DFT results

formula & space group & system & method & mean lattice thermal conductivity at 300 K by the Boltzmann equation in r2SCAN, with one element's mass changed [W/(m K)] & lattice thermal conductivity in its best direction at 300 K by the Boltzmann equation in r2SCAN, with one element's mass changed [W/(m K)] & lattice thermal conductivity in its worst direction at 300 K by the Boltzmann equation in r2SCAN, with one element's mass changed [W/(m K)] & ratio of the best direction's lattice thermal conductivity to the worst's at 300 K by the Boltzmann equation in r2SCAN, with one element's mass changed & mean lattice thermal conductivity with one isotope of each element at 300 K by the Boltzmann equation in r2SCAN, with one element's mass changed [W/(m K)] & mean width of the phonons, as a share of their frequency, at 300 K by the Boltzmann equation in r2SCAN, with one element's mass changed [%] \\
\hline
ullmannite-type IrSbSe & P213 & temperature: 300, mass of: Ir, mass: 102.9 & Boltzmann equation in r2SCAN+rVV10, with Ir's mass set to 102.9 & 20.78 & 20.78 & 20.78 & 1.00 & 22.11 & 0.19 \\
Cu2HgSiTe3S & Cm & temperature: 300, mass of: Hg, mass: 65.4 & Boltzmann equation in r2SCAN, with Hg's mass set to 65.4 & 1.53 & 1.80 & 1.30 & 1.38 & 1.54 & 3.72 \\
chalcopyrite zinc silicon diphosphide & I$\bar{4}$2d, No. 122 & temperature: 300, mass of: Si, mass: 118.7 & Boltzmann equation in r2SCAN+rVV10, with Si's mass set to 118.7 & 50.31 & 53.06 & 48.93 & 1.08 & 54.64 & 0.51 \\
CaPb2O3 & Pnma & temperature: 300, mass of: Pb, mass: 118.7 & Boltzmann equation in r2SCAN+rVV10, with Pb's mass set to 118.7 & 4.45 & 7.28 & 1.63 & 4.47 & 4.48 & 2.46 \\